DFT results

* ScAuO3 in Cmmm, neutral interstitial Li atom (Li_i), calculated in a cell of 30 atoms: DFT-HSE06 calculated largest energy gap near the Fermi level 1.970 eV, calculated energy separation between the highest filled and lowest empty states 1.970 eV, total spin moment ms of the cell 1 μ_B, highest spin moment of any atom 0.537 μ_B